Calculated properties

r2SCAN meta-GGA run on P substituting for Si in atomic plane 3 of the interface between amorphous Ti₀.₅₀(Si,Ge)0.50 and Si₀.₅Ge₀.₅ (site 1, coordinated by 2 Ge and 2 Si, sample 1) finished: dopant-induced volume change ΔV = -0.224 Å3, residual energy (dopant removed) = 0.0011 eV, absolute residual volume change after dopant removal = 0.47 Å3